Calculated properties

Calculations on the (110) surface of RhCoNiAl3 in P4mm (6.2 Å film) with r²SCAN yield a net magnetic moment μ of 0.09 Bohr magnetons per atom.
Calculations on the ZrCo₂Ni₄(101) surface in I4/mmm, tetragonal (7.3 Å thick layer) with HISS yield a net magnetic moment μ of 0.90 Bohr magnetons per atom.
With r²SCAN, we obtain for U2Pd2Sn in P4/mbm a net magnetic moment μ of 1.01 Bohr magnetons per atom.
Calculations on EuZn₂Ga₂ in P4/nmm, tetragonal with GGA-PBEsol yield a net magnetic moment μ of 1.37 Bohr magnetons per atom.